| compound | space group | case | theory | remark | surface energy [J/m2] |
|---|---|---|---|---|---|
| Ru₂IrO₆ (0001) surface | P3̄m1, No. 164 | film thickness 8.2 Å | SevenNet-l3i5 (machine-learned potential) | - | 1.17 |
| NiAlNO (101) surface | P4/nmm, No. 129 | film thickness 6.3 Å | LDA | doubtful: it includes the strain energy of another functional's geometry | 0.93 |
| SrPt₂CuSi₂ (101̄0) surface | P3̄m1, No. 164 | film thickness 14.4 Å | PBEsol | - | 1.75 |
| LuPb₂ (101) surface | I4/mmm, No. 139 | film thickness 3.6 Å | MS-B86bl | doubtful: it includes the strain energy of another functional's geometry | 0.62 |
| LaZn₄ (110) surface | Cmcm, No. 63 | film thickness 15.9 Å | HSE06 | doubtful: it includes the strain energy of another functional's geometry | 1.00 |
| BaRh₂Sb (112̄0) surface | R3̄m, No. 166 | film thickness 6.7 Å | PET-OMat-S (machine-learned potential) | - | 0.89 |
| CePdAl₃ (100) surface | I4mm, No. 107 | film thickness 4.3 Å | PET-OMat-S (machine-learned potential) | - | 1.06 |
| BaIn₂Te₄ (101) surface | P4/nbm, No. 125 | film thickness 10.9 Å | PBEsol | - | 0.43 |